Compound & Case & Functional & Remark & Initial-state N 1s binding-energy shift from the perfect crystal (mean over 3 atoms 2.7 Å from the defect's centre) [eV] & Initial-state N 1s binding-energy shift from the perfect crystal (one atom 3.1 Å from the defect's centre) [eV] & Initial-state N 1s binding-energy shift from the perfect crystal (mean over 3 atoms 3.3 Å from the defect's centre) [eV] & Initial-state N 1s binding-energy shift from the perfect crystal (mean over 2 atoms 3.6 Å from the defect's centre) [eV] & Initial-state N 1s binding-energy shift from the perfect crystal (mean over 2 atoms 3.8 Å from the defect's centre) [eV] \\
\hline
GaN & Cd-vacancy pair (Cd_{Ga}–V_{N}), in the q = 0 charge state & r2SCAN & such values missed their lab check & -0.54 & 0.16 & 0.18 & 0.27 & 0.24 \\